DFT results

In2Ga3Al3N8 [Pm], Pm order with 67% unlike pairs | DFT (PBEsol) | E − E(Pm order, 60% unlike pairs) -0.344 meV per atom